Zr(NMe2)4 adsorbed on bare TiN(111), ending in Ti, coverage 0.68 per nm², intact
functional: r²SCAN+rVV10
remark: the slab's magnetism is unchecked; the slab's magnetism is probably much exaggerated; at best metastable, as a reacted form is lower in r2SCAN+rVV10
distortion energy of the surface on adsorption: 0.13 eV
E_def(adsorbate): 1.58 eV
adsorbate-surface interaction energy E_int at the adsorbed geometry: -5.24 eV
Ec^nl contribution to E_ads: -1.18 eV